1. Ti2Ta2NbC5 [No. 12], (10-3) surface plane: r²SCAN electron work function 3.6 eV
2. Mg6Ni [No. 2], (122) surface plane, NM calculation: r²SCAN electron work function 3.9 eV